{"compound": "monoclinic HfZrSe2Te2", "space_group": "P2/m, monoclinic", "system": "+1.2% uniaxial strain parallel to [001]", "method": "revTPSS", "electronic DOS in a window of about ±0.2 eV centered on the Fermi energy [states/eV per atom]": 0.137}
{"compound": "Ag2InSn", "space_group": "P-6m2", "system": "-1.5% uniaxial strain along [0001]", "method": "DFT-PBE", "electronic DOS in a window of about ±0.2 eV centered on the Fermi energy [states/eV per atom]": 0.403, "total energy per atom referenced to zero strain [meV atom⁻¹]": 0.945, "applied uniaxial stress (σ > 0 for tension) [GPa]": -0.878}
{"compound": "rhombohedral silver antimony selenide", "space_group": "R-3m, rhombohedral", "method": "DFT-PBE", "remark": "doubtful", "electronic DOS in a window of about ±0.2 eV centered on the Fermi energy [states/eV per atom]": 0.121}
{"compound": "rhombohedral MgRuO3", "space_group": "R-3, rhombohedral", "method": "r2SCAN+rVV10", "electronic DOS in a window of about ±0.2 eV centered on the Fermi energy [states/eV per atom]": 0.270, "spin polarisation in the vicinity of the Fermi level [%]": -100, "largest local magnetic moment (spin contribution) [μB]": 1.554}
{"compound": "PdPtSi2", "space_group": "P21/m", "system": "on the lattice of PdNiSi2", "method": "DFT-PBE", "electronic DOS in a window of about ±0.2 eV centered on the Fermi energy [states/eV per atom]": 0.265}
{"compound": "monoclinic W3Ge2Si4", "space_group": "Cm, monoclinic", "system": "+1.5% (100) biaxial strain", "method": "DFT (LDA)", "remark": "doubtful", "electronic DOS in a window of about ±0.2 eV centered on the Fermi energy [states/eV per atom]": 0.136}
{"compound": "tetragonal La2AgInSb4", "space_group": "P-4m2, tetragonal", "system": "at 6 GPa", "method": "DFT-PBE", "electronic DOS in a window of about ±0.2 eV centered on the Fermi energy [states/eV per atom]": 0.473}
{"compound": "CuMg4As3", "space_group": "P-6m2", "system": "at 4 GPa", "method": "DFT-PBEsol", "electronic DOS in a window of about ±0.2 eV centered on the Fermi energy [states/eV per atom]": 0.251}